Within PBEsol, Ta5Cr (C2/m) is found to have a density of states within about 0.2 eV of the Fermi level of 1.207 states/eV per atom.
Within HSE06, Zr<sub>2</sub>GaSb<sub>3</sub> (P-4m2, No. 115) is found to have a density of states within about 0.4 eV of the Fermi level of 0.280 states/eV per atom.
Within PBEsol+D3(BJ), MgHg2Te3 (Cc) is found to have an electron effective mass of 0.04 electron masses.
Within HSE06, Y<sub>2</sub>PtSi<sub>3</sub> (P6/mmm, No. 191) is found to have a density of states within about 0.4 eV of the Fermi level of 0.264 states/eV per atom.